First-principles data

Q: What does PBEsol give for orthorhombic Sr3SSe2 (No. 71)?
A: The maximum phonon frequency at Γ (simulation cell) is 211.9 cm-1.

Task: estimate the HSE06 result for L12 Ni3Ga (remark: doubtful).
Answer: maximum phonon frequency at Γ (simulation cell) 289.4 cm-1

Task: estimate the HSE06 result for triclinic NaLiCdSnS3Se (No. 1).
Answer: maximum phonon frequency at Γ (simulation cell) 343.5 cm-1 and mixing energy relative to Li2CdSnS3Se and Na2CdSnS3Se in the Cm structure 9.836 meV atom⁻¹

Task: estimate the PET-OMat-S (machine-learned potential) result for La2Ru4Si3GeN2 (Amm2).
Answer: maximum phonon frequency at Γ (simulation cell) 927.9 cm-1

Task: estimate the SevenNet-l3i5 (machine-learned potential) result for Zn2Al (Cmcm) (remark: doubtful: it relaxed to a cell whose proportions differ from the given one's by over 8%).
Answer: maximum phonon frequency at Γ (simulation cell) 259.2 cm-1

Q: What does HSE06 give for monoclinic Mg2CdHgZn2Te6 (No. 3)?
A: The maximum phonon frequency at Γ (simulation cell) is 266.1 cm-1 and the mixing energy relative to MgCdZnTe3 and MgHgZnTe3 in the P2 structure is 0.014 meV atom⁻¹.

Task: estimate the SevenNet-0 (machine-learned potential) result for tetragonal MgMnGe (No. 129).
Answer: maximum phonon frequency at Γ (simulation cell) 219.0 cm-1

Q: What does r²SCAN give for Ga2Se2S (Cm)?
A: The maximum phonon frequency at Γ (simulation cell) is 373.1 cm-1 and the mixing energy relative to Ga2S3 and Ga2Se3 in the Cm structure is 6.686 meV atom⁻¹.

Q: What does PET-MAD-S 1.6+D3(BJ) (machine-learned potential) give for orthorhombic Rb2Na2TiTe4 (No. 21)?
A: The maximum phonon frequency at Γ (simulation cell) is 286.9 cm-1.

Task: estimate the PBEsol result for Cd2CuInSe4 (Cm).
Answer: maximum phonon frequency at Γ (simulation cell) 202.4 cm-1

Q: What does PET-OMat-S (machine-learned potential) give for Pt2AgGa (Fmmm)?
A: The maximum phonon frequency at Γ (simulation cell) is 194.5 cm-1.

Task: estimate the MACE-MPA-0+D3(BJ) (machine-learned potential) result for orthorhombic CuCrO2 (No. 63) (at 3 GPa) (remark: doubtful: it relaxed to a cell whose proportions differ from the given one's by over 8%).
Answer: maximum phonon frequency at Γ (simulation cell) 667.3 cm-1